Calculated properties

## otherwise clean Si0.5Ge0.5(001)-(2×1) coherently strained to Si (−2.0% strain), reaction SiHCl2* → SiHCl* + Cl* (decomposition of an adsorbed fragment; the group's Cl moves to a surface Si atom that is three or more bonds from its site, and its Si atom bonds to a surface Si atom that is two bonds from its site) at the two atoms of one dimer (Si-SiHCl2 and Si-H), A = 2.36 nm² per surface cell
r2SCAN+rVV10 results
remark: not checked against measurements; a state with two lone dangling bonds may have a lower, spin-polarized form; one random arrangement of the alloy
reaction energy (ΔE_rxn): -0.59 eV

## stack of two antiparallel CaI2 monolayers slipping from the AbC AcB to the AbC BaC stacking sequence, anion positions in capital letters, lowest atomic plane first
LDA results
remark: not checked against measurements
2D elastic stiffness c11 (single layer): 20.3 N/m
2D elastic stiffness c12 (single layer): 4.3 N/m

## rhombohedral lanthanum aluminium oxide, iron in an interstitial position (Fe_i)
r2SCAN with HSE06 band edges results
remark: a lower state may be missing
zero-phonon line for hole capture in charge state +1: 2.85 eV
Franck-Condon shift d_FC for capture of a hole by a center of charge +1: 0.85 eV
average vibrational quantum for hole capture by a center of charge +1: 61 meV
Huang–Rhys factor (lower bound) for hole capture in the +1 charge state: 14.0
classical barrier ΔE_b for non-radiative hole capture in the +1 charge state: 1.17 eV
emission FWHM at 300 K for hole capture in charge state +1: 0.59 eV

## amorphous phase of In-Ga-Zn-O with 4:2:3 cation stoichiometry, O atom (bonded to 3 In; 2.90 Å from the defect) at an O vacancy with one H 2.8 Å away (charge -1; as H on metal; the missing O was bonded to 3 In; the metals nearest to the vacant site are In at 1.9 Å, In at 2.0 Å, In at 2.5 Å, In at 3.1 Å and In at 3.2 Å)
r2SCAN results
remark: such values missed their lab check; a learned potential made the glass; metals trap two of the electrons, and in HSE06 such forms are almost never as stable as charge +1
¹⁷O QCC (C_Q): 5.21 MHz
quadrupolar asymmetry: 0.23